Computed values

With r²SCAN, we obtain for TlZn2AuO4 [R-3m] (remark: the crystal is unstable) an energy to give off solid Zn of 2.65 eV per Zn atom.

Calculations on PdPtZn2 [I4/mmm] with r²SCAN yield an energy to give off solid Zn of 1.04 eV per Zn atom and a mass that the first step gives off as Zn of 7.6 %.

Calculations on RhPtZn2 [Fm-3m] with r²SCAN yield an energy to give off solid Zn of 1.05 eV per Zn atom and a mass that the first step gives off as Zn of 15.2 %.

With r²SCAN, we obtain for PbZn2O4 [Imma] (remark: the crystal is unstable) an energy to give off solid Zn of 3.18 eV per Zn atom.